Simulation summary

r2SCAN+D4 run on Al4Te2SeS [P3m1], at 2 GPa finished: volume per atom = 26 Å³/atom